Computed values

r2SCAN + SOC predicts that Ga2AuRh4Cr [P4/mmm] has a magnetic anisotropy constant of -0.82 MJ/m³ and a magnetic anisotropy energy of -0.58 meV per magnetic atom.

r2SCAN + SOC gives CoPt2Zn [Pmmm] a magnetic anisotropy constant of 3.10 MJ/m³, a magnetic anisotropy energy of 1.1 meV per magnetic atom, a magnetic anisotropy field of 15 T, a magnetic hardness parameter of 3.76, a bound on the energy product of 55 kJ/m³ and a spin magnetisation of 0.52 T.